First-principles data

LDA predicts that anatase TiO2 with 2 Sc for Ti and 1 O vacancy in 8 formula units (lowest arrangement found, stress-free, space group P1, the ideal anatase cell's axes a ≤ b) (remark: the same calculation in r2SCAN+rVV10 missed its lab check; the anatase cell is probably only metastable; the anatase cell is partly reconstructed) has a soft-mode frequency along a of 402 cm-1, a soft-mode frequency along b of 351 cm-1, a soft-mode frequency along c of 55 cm-1, a soft-mode share of the ionic permittivity along a of 0.21, a soft-mode share of the ionic permittivity along b of 0.12 and a soft-mode share of the ionic permittivity along c of 0.10.

LDA predicts that Ruddlesden-Popper Ca2SnO4 (stress-free, space group Pbca, the ideal Ruddlesden-Popper cell's axes a ≤ b) (remark: the same calculation in r2SCAN+rVV10 missed its lab check) has a soft-mode frequency along a of 308 cm-1, a soft-mode frequency along b of 308 cm-1, a soft-mode frequency along c of 204 cm-1, a soft-mode share of the ionic permittivity along a of 0.28, a soft-mode share of the ionic permittivity along b of 0.28 and a soft-mode share of the ionic permittivity along c of 0.31.

GGA-PBEsol gives perovskite CaTiO3 with 2 Y for Ti and 1 O vacancy in 8 formula units (lowest arrangement found, stress-free, space group P1, pseudocubic axes a ≤ b ≤ c) (remark: the same calculation in r2SCAN+rVV10 missed its lab check; the cell is polar, so this may be a frozen ferroelectric's response) a soft-mode frequency along a of 128 cm-1, a soft-mode frequency along b of 106 cm-1, a soft-mode frequency along c of 78 cm-1, a soft-mode share of the ionic permittivity along a of 0.07, a soft-mode share of the ionic permittivity along b of 0.08 and a soft-mode share of the ionic permittivity along c of 0.07.

r2SCAN+rVV10 predicts that the 4-formula-unit SrTiO3 perovskite supercell with 1 Hf substituted for Ti ((001)-oriented film under +3% biaxial strain, space group P2, pseudocubic setting with a ≤ b) (remark: this method missed its lab check; for one orientation of the dopants; the cell is polar, so this may be a frozen ferroelectric's response; r2SCAN+rVV10 missed a lab check of how strain shifts anatase's soft mode; omits the quantum motion that keeps real SrTiO3 non-polar) has a soft-mode frequency along a of 64 cm-1, a soft-mode frequency along b of 64 cm-1, a soft-mode frequency along c of 38 cm-1, a soft-mode share of the ionic permittivity along a of 0.20, a soft-mode share of the ionic permittivity along b of 0.20 and a soft-mode share of the ionic permittivity along c of 0.27.

GGA-PBEsol predicts that Ruddlesden-Popper Ca2ZrO4 ((001) film at 0% biaxial strain, space group Pbca, the ideal Ruddlesden-Popper cell's axes a ≤ b) (remark: the same calculation in r2SCAN+rVV10 missed its lab check; r2SCAN+rVV10 missed a lab check of how strain shifts anatase's soft mode) has a soft-mode frequency along a of 90 cm-1, a soft-mode frequency along b of 90 cm-1, a soft-mode frequency along c of 198 cm-1, a soft-mode share of the ionic permittivity along a of 0.14, a soft-mode share of the ionic permittivity along b of 0.14 and a soft-mode share of the ionic permittivity along c of 0.33.

GGA-PBEsol gives a rutile-type TiO2–GeO2 superlattice with (101) interfaces (2 cation planes alternating with 1, zero external stress, symmetry P21/c, a, b, c directions of undistorted rutile) (remark: the same calculation in r2SCAN+rVV10 missed its lab check; undoped rutile TiO2 comes out much too soft) a soft-mode frequency along a of 247 cm-1, a soft-mode frequency along b of 138 cm-1, a soft-mode frequency along c of 195 cm-1, a soft-mode share of the ionic permittivity along a of 0.66, a soft-mode share of the ionic permittivity along b of 0.10 and a soft-mode share of the ionic permittivity along c of 0.20.

r2SCAN+rVV10 gives rutile-type TiO2 with 1 Hf substituted for Ti per 8 formula units (commensurately strained (110) thin film on RuO2, film space group Cm, ideal rutile frame with b ≥ a) (remark: this method missed its lab check; functionals disagree on how polar it is; for one orientation of the dopants; the cell is polar, so this may be a frozen ferroelectric's response; its symmetry isn't settled; r2SCAN+rVV10 missed a lab check of how strain shifts anatase's soft mode; undoped rutile TiO2 comes out much too soft) a soft-mode frequency along a of 11 cm-1, a soft-mode frequency along b of 11 cm-1, a soft-mode frequency along c of 102 cm-1, a soft-mode share of the ionic permittivity along a of 0.74, a soft-mode share of the ionic permittivity along b of 0.74 and a soft-mode share of the ionic permittivity along c of 0.74.

r2SCAN+rVV10 gives Be-substituted rocksalt MgO (4 Be_Mg per 16-f.u. cell) ((111)-oriented film, +1% biaxial epitaxial strain, one SQS supercell, P1 symmetry, a_pc ≤ b_pc ≤ c_pc) (remark: this method missed its lab check; for one orientation of the dopants; r2SCAN+rVV10 missed a lab check of how strain shifts anatase's soft mode) a soft-mode frequency along a of 396 cm-1, a soft-mode frequency along b of 416 cm-1, a soft-mode frequency along c of 442 cm-1, a soft-mode share of the ionic permittivity along a of 0.10, a soft-mode share of the ionic permittivity along b of 0.07 and a soft-mode share of the ionic permittivity along c of 0.12.

LDA gives the 8-formula-unit SrTiO3 perovskite supercell with 3 Ca substituted for Sr (one quasirandom cell at its zero-stress lattice parameters, Pm space group, pseudocubic axes ordered a ≤ b ≤ c) (remark: the same calculation in r2SCAN+rVV10 missed its lab check; the perovskite cell's tilts and polarity may come from its cation order; the cell is polar, so this may be a frozen ferroelectric's response; omits the quantum motion that keeps real SrTiO3 non-polar) a soft-mode frequency along a of 83 cm-1, a soft-mode frequency along b of 110 cm-1, a soft-mode frequency along c of 88 cm-1, a soft-mode share of the ionic permittivity along a of 0.67, a soft-mode share of the ionic permittivity along b of 0.13 and a soft-mode share of the ionic permittivity along c of 0.13.

GGA-PBEsol predicts that anatase TiO2 ((112) film at -0.5% biaxial strain, space group C2/c, the ideal anatase cell's axes a ≤ b) (remark: the same calculation in r2SCAN+rVV10 missed its lab check; r2SCAN+rVV10 missed a lab check of how strain shifts anatase's soft mode) has a soft-mode frequency along a of 225 cm-1, a soft-mode frequency along b of 225 cm-1, a soft-mode frequency along c of 329 cm-1, a soft-mode share of the ionic permittivity along a of 0.42, a soft-mode share of the ionic permittivity along b of 0.42 and a soft-mode share of the ionic permittivity along c of 1.

r2SCAN+rVV10 gives perovskite SrTiO3 with 4 Ca for Sr in 8 formula units (one quasi-random cell, (001) film clamped to the lattice of SrRuO3, space group Pm, pseudocubic axes a ≤ b) (remark: this method missed its lab check; the perovskite cell's tilts and polarity may come from its cation order; for one orientation of the dopants; the cell is polar, so this may be a frozen ferroelectric's response; r2SCAN+rVV10 missed a lab check of how strain shifts anatase's soft mode; omits the quantum motion that keeps real SrTiO3 non-polar) a soft-mode frequency along a of 184 cm-1, a soft-mode frequency along b of 60 cm-1, a soft-mode frequency along c of 101 cm-1, a soft-mode share of the ionic permittivity along a of 0.13, a soft-mode share of the ionic permittivity along b of 0.68 and a soft-mode share of the ionic permittivity along c of 0.22.

r2SCAN+rVV10 gives rutile TiO2 with 1 Ge for Ti in 8 formula units ((110) film at +2% biaxial strain, space group C2/m, the ideal rutile cell's axes a ≤ b) (remark: this method missed its lab check; functionals disagree on whether it's polar; for one orientation of the dopants; the soft mode is very sensitive to the pseudopotentials; r2SCAN+rVV10 missed a lab check of how strain shifts anatase's soft mode; undoped rutile TiO2 comes out much too soft) a soft-mode frequency along a of 25 cm-1, a soft-mode frequency along b of 25 cm-1, a soft-mode frequency along c of 25 cm-1, a soft-mode share of the ionic permittivity along a of 0.56, a soft-mode share of the ionic permittivity along b of 0.56 and a soft-mode share of the ionic permittivity along c of 0.72.